DFT results

compound & space group & system & method & remark & ε_s & experiment \\
\hline
macedonite (TiPbO3) & - & +0.8% biaxial strain parallel to (001) & DFT (PBEsol) & - & 124.5 & unstrained TiPbO3 (perovskite, P4mm): static permittivity 200 (approximate value) \\
ZrSiC2 & No. 186 & +3% biaxial strain parallel to (0001) & DFT (PBEsol) & doubtful & 19.2 & - \\
NaYbTe2 & R-3m & - & DFT (PBE) & - & 15.9 & - \\
ordered Mg0.5Zn0.5Se & No. 156 & - & DFT (PBE) & - & 9.1 & - \\